Relaxed structures from a DFT study of S on Sb's site at the Al core of the 30° Shockley partial in AlSb (F-43m)

They can include metastable forms and reference structures, such as a clean host or a free molecule. Learned potentials proposed many of the starting structures, and made any amorphous part.

The defect in the dipole's cell (Al288SSb287, charge +1), relaxed in r2SCAN:
576
Lattice="23.3494 -21.4254 1.0394 22.1577 21.4254 -0.9375 0 0 17.4789" pbc="T T T"
Sb 13.617 10.248 -0.377
Al 31.295 11.138 -0.332
Sb 18.729 6.684 -0.205
Sb 26.31 6.669 -0.184
Al 21.259 7.564 -0.175
Al 28.826 7.55 -0.248
Sb 21.231 10.237 -0.181
Sb 28.792 10.223 -0.243
Al 16.165 11.115 -0.24
Al 23.756 11.124 -0.182
Sb 16.205 13.793 -0.191
Al 26.275 14.689 -0.175
Al 18.797 4.012 -0.14
Sb 23.756 13.799 -0.137
Al 18.738 14.695 -0.134
Sb 26.296 17.364 -0.089
Al 16.569 0.459 0.046
Sb 18.795 17.371 -0.04
Al 21.333 18.283 -0.023
Sb 14.115 -0.488 0.136
Al 14.139 -3.171 0.299
Sb 31.919 -7.563 0.429
Sb 34.5 -3.932 0.436
Al 11.686 -6.87 0.501
Sb 11.71 -4.24 0.51
Sb 9.136 -7.632 0.644
Al 34.455 -6.632 0.572
Al 6.642 -3.151 0.776
Sb 6.696 -0.457 0.936
Al 37.049 -3.078 0.961
Al 4.247 0.485 1.049
Sb 44.892 -0.461 1.17
Al 42.391 0.447 1.235
Sb 4.608 3.142 1.325
Sb 37.2 -0.416 1.377
Al 7.176 4.01 1.4
Sb 7.238 6.69 1.501
Al 37.583 4.073 1.607
Sb 37.624 6.735 1.651
Al 9.789 7.545 1.71
Sb 12.437 3.075 1.829
Sb 35.075 3.256 1.796
Al 32.589 7.614 1.792
Sb 32.57 10.275 1.826
Al 12.346 11.162 1.784
Sb 14.91 6.683 1.88
Sb 30.102 6.658 1.916
Al 27.531 11.115 1.948
Sb 10.435 -0.671 1.999
Sb 27.657 3.101 2.046
Al 14.965 4.005 1.957
Al 30.169 3.977 1.962
Sb 22.524 6.673 2.017
Al 17.449 7.563 1.97
Al 25.045 7.559 2
Sb 17.435 10.239 1.958
Sb 25.013 10.231 1.999
Al 19.968 11.127 2.005
Sb 27.521 13.786 1.991
Sb 32.75 -0.457 2.087
Al 27.816 0.431 2.147
Sb 20.072 3.115 2.066
Al 22.593 4.001 2.072
Sb 19.985 13.804 2.054
Al 22.512 14.698 2.062
Al 25.083 18.281 2.126
Sb 25.306 -0.461 2.197
Al 20.232 0.447 2.236
Sb 22.558 17.374 2.157
Al 25.469 -3.13 2.35
Sb 17.726 -0.447 2.291
Al 12.819 0.447 2.255
Sb 20.398 -18.299 2.396
Al 22.919 -17.392 2.361
Sb 22.991 -14.716 2.443
Al 22.993 -6.688 2.445
Sb 22.943 -4.015 2.36
Al 17.874 -3.121 2.4
Al 17.975 -13.807 2.504
Al 25.519 -13.826 2.455
Sb 17.98 -11.136 2.532
Sb 25.547 -11.148 2.484
Al 28.078 -10.263 2.534
Al 20.496 -10.249 2.484
Sb 20.474 -7.575 2.464
Sb 28.074 -7.585 2.5
Sb 15.375 -4.032 2.499
Sb 30.572 -4.016 2.459
Al 33.088 -3.072 2.517
Al 15.421 -6.708 2.55
Al 30.605 -6.692 2.582
Al 10.397 -3.286 2.622
Al 35.058 0.719 2.603
Sb 33.167 -11.182 2.701
Al 12.937 -10.292 2.673
Sb 12.922 -7.629 2.711
Sb 35.725 -7.566 2.783
Al 7.874 -6.756 2.843
Sb 7.882 -4.092 2.911
Al 38.275 -6.71 3.011
Al 8.16 0.456 3.006
Sb 38.339 -4.032 3.116
Al 40.897 -3.144 3.195
Sb 3.078 -0.461 3.241
Al 0.585 0.458 3.304
Sb 41.154 -0.474 3.408
Al 38.661 0.403 3.508
Sb 8.5 3.082 3.569
Sb 38.804 3.102 3.747
Al 11.076 3.91 3.949
Sb 11.074 6.615 3.924
Al 36.371 7.61 3.855
Al 33.871 4.183 3.988
Sb 33.832 6.82 3.986
Al 13.609 7.552 4.043
Sb 13.614 10.248 3.995
Al 31.311 11.138 4.031
Sb 31.427 3.111 4.15
Al 28.834 7.565 4.102
Sb 28.8 10.237 4.117
Al 16.155 11.132 4.129
Sb 16.251 3.119 4.185
Al 18.789 4 4.236
Al 26.383 3.999 4.222
Sb 18.724 6.674 4.17
Sb 26.32 6.672 4.176
Al 21.255 7.561 4.198
Sb 21.232 10.237 4.191
Al 23.758 11.126 4.19
Sb 16.177 13.816 4.17
Sb 23.768 13.804 4.235
Al 18.718 14.698 4.24
Al 26.29 14.696 4.196
Al 31.51 0.419 4.283
Sb 23.872 3.109 4.261
Sb 18.771 17.374 4.346
Sb 26.335 17.377 4.283
Sb 21.533 -0.454 4.405
Sb 29.015 -0.457 4.382
Al 24.034 0.44 4.371
Al 16.404 0.453 4.446
Al 21.308 18.281 4.357
Sb 24.163 -18.29 4.541
Al 21.659 -3.125 4.533
Al 19.148 -17.398 4.599
Al 26.7 -17.387 4.557
Sb 26.78 -14.71 4.644
Al 21.733 -13.823 4.636
Sb 24.257 -7.582 4.641
Sb 19.15 -4.019 4.577
Sb 26.726 -4.025 4.57
Al 29.244 -3.117 4.595
Sb 13.876 -0.468 4.565
Sb 19.215 -14.72 4.674
Al 29.319 -13.827 4.714
Sb 21.751 -11.146 4.667
Sb 29.359 -11.143 4.733
Al 16.724 -10.255 4.729
Al 24.274 -10.258 4.665
Sb 16.7 -7.586 4.719
Al 19.211 -6.691 4.651
Al 26.783 -6.698 4.665
Al 14.098 -3.139 4.674
Sb 14.218 -11.161 4.825
Sb 31.916 -7.559 4.794
Sb 34.491 -3.908 4.764
Al 31.898 -10.256 4.857
Al 11.628 -6.697 4.878
Al 34.447 -6.614 4.917
Sb 11.591 -4 4.894
Sb 9.132 -7.619 5.011
Al 6.704 -3.156 5.144
Sb 6.972 -0.473 5.247
Al 35.117 0.728 5.216
Al 37.068 -3.093 5.287
Al 4.442 0.454 5.382
Sb 44.824 -0.462 5.568
Al 42.33 0.452 5.644
Sb 37.425 -0.467 5.716
Sb 4.637 3.127 5.685
Al 7.194 4.002 5.75
Al 37.608 4.087 5.949
Sb 7.248 6.686 5.858
Sb 37.632 6.746 6.021
Sb 35.117 3.241 6.117
Al 9.794 7.547 6.071
Sb 12.398 3.052 6.225
Al 32.582 7.636 6.195
Sb 32.569 10.292 6.21
Al 12.342 11.176 6.151
Al 14.942 3.989 6.34
Al 30.132 4.036 6.297
Sb 14.894 6.678 6.262
Sb 30.085 6.703 6.288
Al 17.439 7.558 6.34
Sb 17.427 10.237 6.321
Al 27.535 11.105 6.319
Sb 32.948 -0.378 6.432
Sb 20.083 3.114 6.433
Sb 27.636 3.118 6.416
Al 22.603 3.998 6.44
Sb 22.531 6.671 6.384
Al 25.052 7.554 6.365
Sb 25.016 10.226 6.366
Al 19.963 11.124 6.375
Sb 19.981 13.802 6.418
Sb 27.519 13.776 6.366
Al 22.51 14.698 6.428
Al 27.748 0.449 6.541
Sb 22.553 17.375 6.525
Al 25.082 18.286 6.485
Sb 17.759 -0.455 6.592
Sb 25.256 -0.459 6.589
Al 20.259 0.445 6.568
Al 22.91 -17.389 6.737
Sb 22.908 -4.02 6.738
Al 25.418 -3.127 6.721
Sb 20.386 -18.295 6.772
Sb 22.988 -14.713 6.815
Al 25.514 -13.816 6.827
Sb 20.469 -7.576 6.842
Al 22.988 -6.692 6.821
Sb 15.382 -4.037 6.839
Sb 30.573 -3.988 6.815
Al 17.882 -3.127 6.754
Al 33.094 -3.023 6.834
Al 12.663 0.431 6.808
Al 17.983 -13.802 6.873
Sb 17.981 -11.132 6.908
Sb 25.547 -11.139 6.854
Al 28.08 -10.255 6.905
Al 20.497 -10.248 6.858
Sb 28.076 -7.574 6.867
Al 15.429 -6.711 6.905
Al 30.605 -6.673 6.939
Al 12.94 -10.292 7.009
Sb 12.928 -7.631 7.005
Sb 33.168 -11.18 7.065
Sb 35.71 -7.549 7.145
Al 7.87 -6.769 7.222
Al 10.373 -3.28 7.196
Sb 7.863 -4.108 7.316
Al 38.26 -6.697 7.388
Sb 38.296 -4.015 7.503
Sb 3.122 -0.454 7.538
Al 40.861 -3.132 7.577
Al 0.624 0.458 7.626
Al 8.001 0.488 7.562
Sb 10.368 -0.662 7.813
Sb 41.062 -0.457 7.824
Al 38.566 0.487 7.949
Sb 8.463 3.118 7.96
Sb 38.788 3.156 8.131
Al 36.37 7.617 8.226
Al 11.055 3.932 8.332
Al 33.867 4.074 8.323
Sb 11.065 6.636 8.299
Sb 33.856 6.74 8.344
Al 13.598 7.579 8.42
Sb 13.6 10.285 8.378
Al 31.297 11.14 8.408
Al 31.551 0.548 8.511
Sb 16.276 3.116 8.548
Sb 31.374 3.193 8.493
Sb 18.732 6.683 8.534
Al 28.826 7.555 8.493
Sb 28.793 10.226 8.497
Al 16.155 11.131 8.496
Sb 16.184 13.812 8.527
Sb 23.869 3.107 8.639
Al 18.801 4.011 8.6
Al 26.38 4.001 8.604
Sb 26.311 6.671 8.555
Al 21.263 7.562 8.564
Sb 21.234 10.236 8.558
Al 23.759 11.122 8.557
Sb 23.758 13.797 8.602
Al 18.722 14.702 8.605
Al 26.277 14.686 8.564
Sb 29.072 -0.429 8.708
Sb 18.752 17.378 8.72
Sb 26.298 17.362 8.651
Al 21.305 18.284 8.728
Sb 21.484 -0.453 8.792
Al 23.992 0.437 8.763
Al 16.572 0.458 8.786
Sb 24.173 -18.29 8.904
Al 26.711 -17.388 8.914
Sb 26.692 -4.018 8.927
Al 21.644 -3.123 8.918
Al 29.191 -3.095 8.911
Sb 14.117 -0.487 8.876
Al 19.15 -17.391 8.978
Sb 19.216 -14.714 9.048
Sb 26.785 -14.711 9.005
Al 21.735 -13.82 9.01
Sb 21.757 -11.144 9.039
Al 24.28 -10.255 9.038
Sb 24.266 -7.579 9.013
Al 19.197 -6.688 9.025
Al 26.793 -6.693 9.037
Sb 19.132 -4.014 8.956
Al 14.143 -3.17 9.039
Al 29.326 -13.836 9.077
Sb 29.358 -11.149 9.1
Al 16.712 -10.254 9.101
Sb 16.683 -7.581 9.093
Sb 34.489 -3.922 9.108
Sb 14.195 -11.138 9.197
Al 31.897 -10.263 9.223
Sb 31.903 -7.564 9.153
Al 11.688 -6.868 9.24
Sb 11.713 -4.238 9.248
Al 34.425 -6.629 9.292
Sb 9.138 -7.631 9.383
Al 6.643 -3.15 9.516
Al 37.034 -3.042 9.685
Sb 6.696 -0.456 9.676
Al 4.249 0.489 9.791
Sb 44.893 -0.461 9.917
Al 42.394 0.447 9.981
Sb 37.209 -0.395 10.093
Sb 4.611 3.147 10.066
Al 7.179 4.018 10.14
Sb 7.242 6.701 10.241
Al 37.586 4.076 10.356
Sb 37.626 6.738 10.395
Sb 35.07 3.277 10.526
Al 9.792 7.558 10.451
Al 32.588 7.621 10.537
Al 12.33 11.222 10.544
Sb 12.44 3.077 10.569
Sb 14.911 6.689 10.616
Sb 32.57 10.28 10.569
Al 32.718 -2.888 10.707
Sb 10.436 -0.67 10.738
Al 14.967 4.009 10.695
Al 30.153 4.006 10.73
Sb 30.095 6.681 10.671
Al 17.45 7.568 10.706
Al 25.048 7.557 10.742
Sb 17.434 10.246 10.689
Sb 25.016 10.23 10.738
Al 19.969 11.128 10.741
Al 27.534 11.113 10.691
Sb 27.524 13.784 10.731
Sb 32.705 -0.295 10.775
Sb 20.075 3.114 10.807
Sb 27.648 3.115 10.794
Al 22.596 4 10.814
Sb 22.527 6.672 10.757
Sb 19.982 13.805 10.785
Al 22.51 14.697 10.798
Sb 25.292 -0.456 10.945
Al 27.794 0.447 10.894
Sb 22.556 17.373 10.892
Al 25.082 18.282 10.862
Sb 17.728 -0.449 11.031
Al 12.82 0.448 10.994
Al 20.235 0.446 10.979
Sb 20.397 -18.3 11.141
Al 22.919 -17.391 11.104
Sb 22.928 -4.015 11.113
Al 17.877 -3.122 11.143
Al 25.445 -3.123 11.115
Sb 22.994 -14.715 11.185
Al 17.977 -13.805 11.247
Al 25.522 -13.823 11.197
Sb 25.551 -11.145 11.226
Al 20.496 -10.249 11.226
Sb 20.472 -7.575 11.206
Sb 28.079 -7.581 11.245
Al 22.991 -6.688 11.189
Sb 15.377 -4.032 11.239
Sb 30.419 -4.034 11.172
Sb 17.98 -11.135 11.274
Al 28.083 -10.26 11.277
Al 15.422 -6.707 11.29
Al 30.62 -6.711 11.321
Al 35.087 0.742 11.324
Sb 33.17 -11.162 11.44
Al 12.939 -10.289 11.414
Al 10.4 -3.285 11.361
Sb 12.923 -7.627 11.451
Sb 35.696 -7.471 11.553
Al 7.876 -6.757 11.583
Sb 7.885 -4.092 11.648
Al 38.272 -6.705 11.74
Al 8.163 0.458 11.745
Sb 38.243 -4.031 11.879
Al 40.838 -3.142 11.961
Sb 3.079 -0.46 11.982
Al 0.588 0.462 12.047
Sb 41.143 -0.478 12.15
Al 38.638 0.361 12.267
Sb 8.501 3.086 12.307
Sb 38.79 3.072 12.497
Al 36.37 7.608 12.598
Al 11.078 3.913 12.687
Al 33.872 4.18 12.732
Sb 11.076 6.62 12.662
Sb 33.83 6.817 12.728
Sb 13.616 10.258 12.725
Al 13.609 7.558 12.776
Al 31.311 11.138 12.775
Sb 16.253 3.115 12.92
Sb 31.43 3.102 12.901
Sb 18.725 6.675 12.905
Sb 26.319 6.673 12.924
Al 21.256 7.56 12.936
Al 28.834 7.566 12.863
Sb 21.233 10.236 12.926
Sb 28.8 10.237 12.865
Al 16.159 11.134 12.864
Al 23.759 11.125 12.928
Sb 16.179 13.818 12.901
Al 26.291 14.696 12.933
Sb 23.872 3.11 13.007
Al 18.79 4.001 12.974
Al 26.382 4.001 12.977
Sb 23.769 13.803 12.97
Al 18.721 14.694 12.975
Sb 26.34 17.376 13.015
Sb 29.004 -0.451 13.127
Al 24.034 0.441 13.126
Al 31.499 0.406 13.055
Sb 18.769 17.37 13.077
Al 21.308 18.283 13.088
Sb 21.533 -0.454 13.151
Al 16.405 0.451 13.184
Sb 24.169 -18.285 13.282
Al 19.136 -17.412 13.342
Al 26.707 -17.376 13.297
Sb 19.15 -4.019 13.324
Sb 26.735 -4.023 13.325
Al 21.659 -3.124 13.289
Sb 13.877 -0.469 13.303
Sb 19.211 -14.73 13.414
Sb 26.793 -14.696 13.385
Al 21.73 -13.827 13.377
Sb 21.751 -11.148 13.408
Al 24.276 -10.257 13.406
Sb 24.261 -7.58 13.382
Al 19.21 -6.692 13.393
Al 26.79 -6.698 13.414
Al 14.098 -3.14 13.414
Al 29.25 -3.098 13.388
Al 29.335 -13.802 13.455
Sb 29.389 -11.108 13.474
Al 16.722 -10.256 13.47
Sb 16.699 -7.586 13.459
Sb 31.985 -7.473 13.548
Sb 14.217 -11.162 13.566
Al 31.936 -10.202 13.598
Al 11.627 -6.697 13.618
Sb 11.59 -4 13.633
Sb 9.131 -7.619 13.753
Al 34.533 -6.485 13.764
S 34.705 -4.088 13.878
Al 6.708 -3.156 13.88
Al 35.113 0.718 13.937
Sb 6.974 -0.472 13.985
Al 36.979 -3.235 14.122
Al 4.445 0.456 14.12
Sb 44.818 -0.461 14.307
Al 42.32 0.448 14.388
Sb 4.639 3.13 14.423
Sb 37.37 -0.568 14.453
Al 7.196 4.006 14.487
Sb 7.251 6.691 14.597
Al 37.605 4.077 14.692
Sb 37.629 6.737 14.762
Al 9.796 7.552 14.809
Sb 35.117 3.223 14.857
Al 32.582 7.627 14.941
Al 12.351 11.16 14.89
Sb 12.398 3.05 14.961
Sb 14.898 6.668 14.989
Sb 30.092 6.677 15.039
Sb 32.567 10.285 14.952
Sb 33.003 -0.501 15.122
Al 14.943 3.983 15.073
Al 30.151 4.001 15.067
Sb 22.528 6.672 15.125
Al 17.44 7.556 15.075
Al 25.049 7.556 15.109
Sb 17.431 10.235 15.056
Sb 25.013 10.228 15.107
Al 19.966 11.122 15.11
Al 27.532 11.108 15.062
Sb 27.517 13.778 15.107
Sb 20.08 3.115 15.173
Sb 27.644 3.11 15.165
Al 22.6 4 15.183
Sb 19.986 13.798 15.152
Al 22.513 14.697 15.163
Sb 22.565 17.374 15.25
Al 25.09 18.287 15.217
Sb 17.758 -0.455 15.332
Sb 25.268 -0.463 15.338
Al 20.257 0.447 15.311
Al 27.764 0.44 15.309
Sb 20.384 -18.3 15.512
Al 22.909 -17.389 15.476
Sb 22.928 -4.018 15.487
Sb 30.699 -3.998 15.528
Al 17.878 -3.127 15.497
Al 25.447 -3.131 15.489
Al 12.662 0.429 15.546
Sb 22.989 -14.713 15.554
Al 17.979 -13.806 15.613
Al 25.517 -13.813 15.566
Sb 17.98 -11.136 15.647
Sb 25.554 -11.136 15.593
Al 28.089 -10.251 15.646
Al 20.496 -10.249 15.598
Sb 20.47 -7.576 15.582
Sb 28.089 -7.571 15.61
Al 15.427 -6.712 15.645
Al 22.99 -6.691 15.562
Sb 15.379 -4.039 15.58
Al 33.309 -3.163 15.553
Al 12.937 -10.294 15.749
Sb 12.926 -7.633 15.746
Al 30.621 -6.676 15.696
Sb 33.172 -11.172 15.806
Sb 35.746 -7.566 15.919
Al 10.372 -3.281 15.936
Al 7.869 -6.768 15.962
Al 38.295 -6.723 16.149
Sb 7.862 -4.107 16.055
Sb 38.333 -4.049 16.277
Al 40.884 -3.134 16.312
Sb 3.124 -0.453 16.273
Al 8.001 0.486 16.3
Al 0.625 0.459 16.362
Sb 10.368 -0.663 16.552
Sb 41.041 -0.458 16.562
Al 38.521 0.444 16.688
Sb 8.461 3.115 16.698
Sb 38.778 3.124 16.866
Sb 11.065 6.629 17.035
Al 36.365 7.611 16.964
Al 11.053 3.928 17.068
Al 33.87 4.047 17.072
Sb 33.856 6.719 17.083
Al 13.605 7.553 17.15
Sb 31.41 3.081 17.232
Al 31.639 0.406 17.288
Sb 16.273 3.116 17.286
Al 26.381 3.998 17.346
Sb 23.868 3.106 17.379
Sb 21.486 -0.453 17.531
Sb 29.114 -0.462 17.451
Al 23.996 0.436 17.505
Sb 24.174 -18.29 17.641
Al 19.138 -17.403 17.715
Al 26.712 -17.388 17.652
Sb 26.785 -14.712 17.744
Al 21.731 -13.824 17.748
Sb 24.271 -7.577 17.749
Sb 19.133 -4.014 17.695
Sb 26.785 -4.015 17.666
Al 21.646 -3.124 17.656
Al 29.329 -3.122 17.683
Sb 19.211 -14.723 17.785
Al 29.327 -13.836 17.817
Sb 21.757 -11.146 17.776
Sb 29.363 -11.15 17.841
Al 16.709 -10.257 17.84
Al 24.281 -10.254 17.775
Sb 16.682 -7.584 17.832
Al 19.196 -6.689 17.763
Al 26.799 -6.69 17.777
Sb 14.193 -11.143 17.935
Al 31.901 -10.26 17.968
